Computed values

Crystal	System	Theory	Remark	Result
Sn hopping along the coincidence-site interface of Cu(111) with Si-terminated cubic 3C-SiC(111)	matched at 13:9 surface cells, rotated by 13.9°, SiC strained by -1.4% and -1.4%	RPBE	the same calculation in r2SCAN missed its lab check; an idealized interface	E_seg relative to the most stable bulk Cu site (negative = bound) -0.32 eV
H diffusion along the Cu(111)/Ta-terminated WC-type TaN(0001) coincidence interface	matched at 4:3 surface cells, rotated by 30°, TaN strained by -0.6% and -0.6%	DFT-PBEsol	the same calculation in r2SCAN missed its lab check; an idealized interface	E_seg relative to the most stable bulk Cu site (negative = bound) -0.56 eV
N at the Σ7 (321)[-111] symmetric tilt grain boundary in fcc Cu	1.05 solute atoms per nm²	DFT-PBEsol	the same calculation in r2SCAN missed its lab check	segregation energy at the most stable site, relative to the most stable site in bulk Cu (negative = bound) -0.54 eV
diffusion of Ge along the coincidence interface between Cu(111) and N-terminated TiN(111)	matched at 4:3 surface cells, rotated by 30°, TiN strained by -2.4% and -2.4%	RPBE	the same calculation in r2SCAN missed its lab check; an idealized interface	E_seg relative to the most stable bulk Cu site (negative = bound) 0.00 eV